Q: What does HSE06 give for ordered In0.25Al0.75As0.5Sb0.5 (space group R3m, no. 160) (under biaxial strain of -3% in the (0001) plane)?
A: The calculated lowest direct band-gap energy E_dir is 1.153 eV, the energy relative to the unstrained structure is 21.39 meV/atom and the average of the two in-plane principal stresses (tension taken as positive) is -4.322 GPa.

Q: What does DD-r2SCANH give for RbTlPdF3Br (space group Pm, no. 6) (under biaxial strain of -2% in the (001) plane)?
A: The calculated lowest direct band-gap energy E_dir is 4.317 eV.

Q: What does AM05 give for Cd2Zn2STe3 (space group P3m1)?
A: The calculated lowest direct band-gap energy E_dir is 0.240 eV.

Task: estimate the optB86b-vdW result for n = 2 Ruddlesden–Popper Sr3Ti2O7 (shear strain of +1.5% between the [100] and [001] directions).
Answer: calculated lowest direct band-gap energy E_dir 2.177 eV

Task: estimate the r2SCAN result for MgCd2S2Se (space group I-4m2, no. 119) (under biaxial strain of +0.8% in the (001) plane).
Answer: calculated lowest direct band-gap energy E_dir 1.884 eV

Q: What does HSE06 give for Sc6WO12 (space group R-3, no. 148) (shear strain of +5.4% between the [1-100] and [0001] directions)?
A: The calculated lowest direct band-gap energy E_dir is 4.853 eV, the energy relative to the unstrained structure is 10.56 meV/atom and the σ_shear is 5.547 GPa.

Task: estimate the HISS+SOC result for Rb2ZrCl6 (space group R-3, no. 148).
Answer: calculated lowest direct band-gap energy E_dir 5.600 eV

Task: estimate the PBEsol result for Sr2Sc2O5 (space group C2/m, no. 12) (pressurized to 10 GPa).
Answer: calculated lowest direct band-gap energy E_dir 3.353 eV

Task: estimate the HSE06 result for ordered Ga0.25Al0.75As (space group Amm2, no. 38).
Answer: calculated lowest direct band-gap energy E_dir 1.983 eV
Experimentally, Ga0.25Al0.75As (alloy, F-43m) has a smallest direct gap of 2.42 eV (300 K, Schottky barrier photoresponse).

Q: What does HSE06 give for ordered GeS0.25Se0.25Te0.5 (space group R3m, no. 160)?
A: The calculated lowest direct band-gap energy E_dir is 0.974 eV.

Task: estimate the HSE06 result for ordered Hf0.75Ti0.25O2 (space group C2/m, no. 12).
Answer: calculated lowest direct band-gap energy E_dir 4.237 eV

Task: estimate the r2SCAN result for GaS (space group Pnnm, no. 58) (uniaxial strain ∥ [100]: +2%, transverse dimensions constant).
Answer: calculated lowest direct band-gap energy E_dir 2.308 eV
Experimentally, unstrained GaS (hexagonal layered, P63/mmc) has a smallest direct gap of 3.1 eV.

Task: estimate the HSE06 result for Cs3BrI2 (space group P-3m1, no. 164).
Answer: calculated lowest direct band-gap energy E_dir 4.862 eV

Task: estimate the r2SCANh result for Pb3HgTe4 (space group R3m, no. 160).
Answer: calculated lowest direct band-gap energy E_dir 1.292 eV

Q: What does HSE06+D3(BJ) give for WSTe (space group P-3m1) (+0.8% biaxial strain in the (0001) plane)?
A: The calculated lowest direct band-gap energy E_dir is 1.835 eV.

Task: estimate the rev-vdW-DF2 result for BaTiNb2O8 (space group P-3m1, no. 164) (-3% uniaxial strain parallel to [11-20]).
Answer: calculated lowest direct band-gap energy E_dir 2.814 eV